ordered Si0.5Ge0.5O2 [P63mc] by SevenNet-l3i5 (machine-learned potential) → enthalpy of formation -2.14 eV/atom
β-gallium oxide(001) surface [C2/m], 11.3 Å film by r²SCAN → calculated smallest valence-to-conduction band gap at the same k-point 1.797 eV [measured: bulk Ga2O3 (β, monoclinic, C2/m): smallest direct gap 4.76 eV]
Ga2SeS [P63mc], sheet, 4 layers by revPBE+D3(BJ) → calculated smallest valence-to-conduction band gap at the same k-point 1.121 eV
intermetallic W2Mo [Cmmm] by r²SCAN → N(E) within ~0.2 eV of EF 0.464 states/eV per atom
As3Ge5P3Si, freestanding sheet by GGA-PBE → electron affinity 3.94 eV
AlAs2Ga2P(010) surface [Imm2], 8.0 Å film by GGA-PBE → surface energy per unit area 0.65 J/m²
HfMoN2O2 [C2/m] by PBE0@PBE → calculated bandgap 2.60 eV
MoS3SeW [Cm], freestanding sheet, 1 layer by PBE+D3(BJ) (remark: doubtful) → E_vac − E_VBM 5.84 eV
InGaS2, sheet by WC (remark: doubtful) → electron affinity 4.83 eV
cobalt silicide (Co3Si2) [P-6m2], (11-20) face, 7.5 Å film by r2SCAN+rVV10 (remark: doubtful: it includes the strain energy of another functional's geometry) → surface energy per unit area 2.21 J/m²
intermetallic AuCuSn8 [C222] by GGA-PBEsol → lowest zone-center optical phonon frequency (negative if imaginary) 33.37 cm⁻¹
GeMg2N4Si [Pc] by GGA-PBEsol → effective mass of electrons 0.30 mₑ